Computed values

Within r²SCAN, an O atom (bonded to 1 In and 2 Ga; 2.71 Å from the defect) at interstitial H (charge +1; as a hydroxyl; nearest metals Ga at 2.4 Å, Ga at 2.5 Å, Ga at 2.9 Å, Ga at 2.9 Å and In at 3.4 Å) in amorphous In-Ga-Zn oxide (In:Ga:Zn = 2:3:1) (remark: such values missed their lab check; a learned potential made the glass) is found to have an electric quadrupole coupling constant C_Q of the O-17 nucleus of 4.78 MHz and a quadrupolar asymmetry parameter ηQ of 0.70. Within HSE06 on r2SCAN geometries, an O atom (bonded to 3 Ga at 1.86 to 1.97 Å) in In-Ga-O in the amorphous phase (In:Ga at. ratio 1:2) (quenched structure 6, no defects) (remark: such values missed their lab check; a learned potential made the glass) is found to have an electric quadrupole coupling constant C_Q of the O-17 nucleus of 5.65 MHz. Within HSE06 on r2SCAN geometries, an O atom (bonded to 3 In and 1 Zn; 3.70 Å from the defect) at an O vacancy (charge +2; the missing O was bonded to 3 In and 1 Zn; nearest metals Zn at 2.0 Å, In at 2.4 Å, In at 2.5 Å, In at 2.6 Å and In at 3.3 Å) in In-Zn-O in the amorphous phase (In:Zn at. ratio 2:1) (remark: such values missed their lab check; a learned potential made the glass) is found to have an electric quadrupole coupling constant C_Q of the O-17 nucleus of 2.64 MHz. An O atom (bonded to 1 Ga and 3 Zn; 2.81 Å from the defect) at an O vacancy with one H 2.1 Å away (charge -1; as H on metal; the missing O was bonded to 1 Ga and 2 Zn; the metals nearest to the vacant site are Ga at 1.4 Å, Zn at 1.7 Å, Zn at 1.7 Å, Zn at 2.9 Å and Ga at 3.2 Å) in Ga-Zn-O in the amorphous phase (Ga:Zn at. ratio 1:5) was studied in r²SCAN (remark: such values missed their lab check; a learned potential made the glass; metals trap two of the electrons, and in HSE06 such forms are almost never as stable as charge +1), where its electric quadrupole coupling constant C_Q of the O-17 nucleus equals -2.66 MHz and its quadrupolar asymmetry parameter ηQ equals 0.69. An O atom (bonded to 2 In, 1 Ga and 1 Zn; 2.79 Å from the defect) at an O vacancy holding one H (charge -1; as H on metal; the missing O was bonded to 2 In and 1 Ga; nearest metals Zn at 1.6 Å, Ga at 1.7 Å, In at 2.3 Å, In at 2.5 Å and In at 3.7 Å) in amorphous In-Ga-Zn-O (In:Ga:Zn = 1:2:1) was studied in LAK on r2SCAN geometries (remark: such values missed their lab check; a learned potential made the glass; metals trap two of the electrons, and in HSE06 such forms are almost never as stable as charge +1), where its electric quadrupole coupling constant C_Q of the O-17 nucleus equals -4.12 MHz. Within HSE06 on r2SCAN geometries, an O atom (bonded to 2 In and 1 Zn; 2.84 Å from the defect) at an O vacancy with one H 2.1 Å away (charge -1; as H on metal; the missing O was bonded to 1 Ga and 3 Zn; the metals nearest to the vacant site are Ga at 1.7 Å, Zn at 1.8 Å, Zn at 2.0 Å, Zn at 2.6 Å and Zn at 2.7 Å) in amorphous InGaZnO₄ cooled from the melt at 270 K/ps (remark: such values missed their lab check; a learned potential made the glass; it may ionize in a larger cell; metals trap two of the electrons, and in HSE06 such forms are almost never as stable as charge +1; includes a lasting rearrangement of the glass) is found to have an electric quadrupole coupling constant C_Q of the O-17 nucleus of 3.82 MHz. An O atom (bonded to 2 In and 2 Zn; to 2 In and 1 Zn without the defect; 3.86 Å from the defect) at interstitial H (charge +1; as a hydroxyl; nearest metals In at 2.6 Å, In at 2.7 Å, Ga at 2.7 Å, In at 2.8 Å and In at 3.0 Å) in amorphous In-Ga-Zn-O (In:Ga:Zn = 2:1:2) was studied in LAK on r2SCAN geometries (remark: such values missed their lab check; a learned potential made the glass), where its electric quadrupole coupling constant C_Q of the O-17 nucleus equals 3.45 MHz. Within r²SCAN, an O atom (bonded to 2 In and 2 Zn; 3.84 Å from the defect) at interstitial H (charge +1; as a hydroxyl; nearest metals Zn at 2.3 Å, Zn at 2.3 Å, Zn at 2.6 Å, In at 2.6 Å and In at 2.8 Å) in In-Zn-O in the amorphous phase (In:Zn at. ratio 1:1) (remark: such values missed their lab check; a learned potential made the glass) is found to have an electric quadrupole coupling constant C_Q of the O-17 nucleus of -2.04 MHz and a quadrupolar asymmetry parameter ηQ of 0.54.